Computed values

Ra<sub>2</sub>LuMoO<sub>6</sub> [I4/mmm, #139]
functional: HISS
remark: doubtful: the run may have ended in a false, metastable or unconverged electronic or spin state
average DOS within approximately ±0.4 eV of the Fermi level: 0.228 states/eV per atom

Mg<sub>5</sub>Zn<sub>4</sub> [I4/mmm, #139], In replacing Zn (In<sub>Zn</sub>), 1/12 substitution
functional: DFT (PBEsol)
average DOS within approximately ±0.4 eV of the Fermi level: 0.351 states/eV per atom

Rh<sub>2</sub>Pt [P-3m1, #164], Ir replacing Pt (Ir<sub>Pt</sub>), 1/9 substitution
functional: DFT (PBEsol)
average DOS within approximately ±0.4 eV of the Fermi level: 1.484 states/eV per atom

Sc<sub>5</sub>RhAu<sub>4</sub> [P4/mmm, #123]
functional: DFT (PBEsol)
average DOS within approximately ±0.4 eV of the Fermi level: 0.779 states/eV per atom